First-principles data

formula	symmetry	method	electron Frohlich coupling	electron polaron binding [meV]	electron polaron mass [m_e]	hole Frohlich coupling	hole polaron binding [meV]	hole polaron mass [m_e]
PdBr2	C2/c, No. 15	r²SCAN+rVV10 and r²SCAN	0.170	4.1	0.63	0.269	6.7	1.7